First-principles data

DFT (r2SCAN) run on Rb2Te3 (space group Pnma, orthorhombic), (210) slab finished: specific surface energy = 0.18 J/m^2